First-principles data

formula & space group & system & method & remark & result \\
\hline
La₂SiO₂ & I4/mmm & - & r2SCAN+rVV10 & - & magnetic moment per atom 0.00 μB per atom \\
rock-salt BaO & Fm-3m & temperature: 300, carriers: holes, doping: 19 & r²SCAN & - & AMSET input longitudinal modulus 126 GPa \\
Li₅TaO₅(010) surface & C2/m & - & r²SCAN & - & valence band maximum below the vacuum level 5.72 eV \\
LuCuO₂ & R3̄m & - & HSE & - & calculated E_gap 3.91 eV \\
Sc₅S₂ & C2/c & - & anisotropic Eliashberg theory in r2SCAN & - & superconducting transition temperature from anisotropic Eliashberg theory in r2SCAN, including any correction for spin-orbit coupling 1.7 K \\
TbZrPt₆ & P4/mmm & - & r²SCAN & - & r2SCAN plasma frequency 4.06 eV; 300 K resistivity of 8-nm-wide square nanowires calculated with the r²SCAN functional 24.4 micro-ohm cm; electrical resistivity due to phonon scattering at 77 K, calculated with Ziman's formula and the r2SCAN functional 2.14 micro-ohm cm; Drude scattering time τ at room temperature 26.5 fs; temperature coefficient of resistivity (TCR) due to electron-phonon scattering at room temperature, calculated with r2SCAN 0.349 % per K; resistivity anisotropy ρ_max/ρ_min (r2SCAN) 1.01 \\
Cu₂Al₂SeS₃ & C2 & - & Boltzmann equation in r2SCAN & - & wave-like tunneling fraction of the lattice thermal conductivity at room temperature from the Boltzmann transport equation with r2SCAN 1.90 %; ratio of largest to smallest principal lattice thermal conductivity at room temperature from the phonon Boltzmann equation at the r²SCAN level 1.09; minimum over directions of the lattice thermal conductivity κ_l at room temperature from r2SCAN Boltzmann transport 5.76 W/mK; average frequency-normalised phonon linewidth at room temperature (Boltzmann transport, r2SCAN) 2.47 %; lattice thermal conductivity (κ_xx + κ_yy + κ_zz)/3 at room temperature (r2SCAN, BTE) 6.07 W/mK \\
La₄ZnTe₃ & Cmmm & - & r²SCAN & - & second-highest principal plasma energy divided by the highest 0.73; solar absorptance α_s (flat surface) 57 %; T_vis (daylight, 10 nm thick film) 67 %; quasi-static Q_LSPR (−ε_1/ε_2) at 633 nm 0.00; reflectance at 633 nm 31 %; absolute reflectance anisotropy between polarizations at 633 nm 5 points \\
B1 CaS & - & - & Boltzmann equation in r2SCAN & - & wave-like tunneling fraction of the lattice thermal conductivity at room temperature from the Boltzmann transport equation with r2SCAN 0.35 %; ratio of largest to smallest principal lattice thermal conductivity at room temperature from the phonon Boltzmann equation at the r²SCAN level 1.00; smallest principal value of the lattice thermal conductivity tensor at room temperature calculated with the r²SCAN functional 27.03 W/mK; average frequency-normalised phonon linewidth at room temperature (Boltzmann transport, r2SCAN) 0.64 %; lattice thermal conductivity (κ_xx + κ_yy + κ_zz)/3 at room temperature (r2SCAN, BTE) 27.03 W/mK \\
Ir₃Cu & Pm3̄m & - & r²SCAN & - & shear modulus G 125 GPa; E-modulus 331 GPa \\
CaMg₂P₂ & P3̄m1 & - & r2SCAN+rVV10, without spin-orbit coupling, averaged at 300 K, over all directions & - & average hole effective mass 0.50 mₑ \\
PdPt₄ & Immm & - & HSE06, intrinsic part, bands filled at 300 K & without its moments & HSE06 SHC 1982 ħ/e S/cm; collinear spin Hall conductivity from HSE06 with spins parallel to the spin current 608 ħ/e S/cm \\
cubic antiperovskite Mg₃SbN & - & carriers: holes & full matrix elements in PBEsol, on HSE06's bands & - & hole mobility μ_h (full matrix elements) 260 cm²/(V s) \\
ordered In₀.₁₂₅Al₀.₈₇₅N(023) surface & Cm & - & r²SCAN & - & surface energy per unit area 2.24 J/m^2 \\
Sc2Ir3Ga9 & Cmcm & - & r²SCAN & - & crystallographic density D_x 9.68 g/cm3; energy relative to competing phases -41 meV atom⁻¹; cohesive energy 4.59 eV atom⁻¹; electronic density of states at the Fermi level N(E_F) 0.27 per eV per atom \\
NaNbS2 & P63/mmc & - & r²SCAN & - & r2SCAN-BTE κ_l ∥ a at room temperature 18.91 W/mK; BTE-calculated b-direction phonon thermal conductivity κ_ph at room temperature in r2SCAN 18.91 W/mK; lattice thermal conductivity along the c axis at room temperature (BTE, r2SCAN) 4.64 W/mK; thermal-conductivity-weighted median phonon mean free path at room temperature from r2SCAN BTE calculations 36.7 nm; directionally averaged lattice thermal conductivity κ_l at room temperature for a monoisotopic composition (Peierls–Boltzmann equation, r2SCAN) 14.23 W/mK; four-phonon contribution to the total scattering rate of heat-carrying phonons at room temperature (BTE, r2SCAN) 7.7 % \\